compound  case  theory  remark  BE(B 1s) relative to E_vac of the surface prior to adsorption (single-line experimental calibration) [eV]
Si0.5Ge0.5(100), with OH on each dimer's Si and H on its Ge, on alternate sides of the row  B atom (bonded to 3 F, and to O of the surface) of intact adsorbed BF3, coverage 0.82 per nm²  HSE06 ΔSCF on r2SCAN+rVV10 geometries  its lab check passed, but had no case like this; one random arrangement of the alloy  199.07